Simulation summary

We ran r2SCAN on Ca2Ag5Zn2 [P4/mmm] and found that its 4d orbital population per Ag atom (occupied states) is 9.9, its DOS-weighted average of E − E_F over occupied Ag 4d states is -5.09 eV, its 3d orbital population per Zn atom (occupied states) is 10 and its DOS-weighted average of E − E_F over occupied Zn 3d states is -7.56 eV. When NaMgBeF5 [C2/c] is calculated with r2SCAN, the conduction-band effective mass is 0.60 m_e. We ran r2SCAN on the 119Sn Mössbauer spectrum of Ba8Ga2Sn [C2/m] and found that its Sn isomer shift relative to CaSnO3 or SnO2 is 2.00 mm/s, its tin quadrupole splitting Δ is -0.77 mm/s, its main component V_zz of the EFG tensor at Sn is 8.24 ×10²¹ V/m² and its tin electric field gradient (EFG) asymmetry parameter is 0.92. We ran HSE06 on Sr2Bi2O2Se3 [C2/m] and found that its theoretical minimum direct band gap is 1.75 eV, its theoretical band gap with SOC is 1.22 eV and its theoretical lowest direct energy gap with spin–orbit effects is 1.25 eV.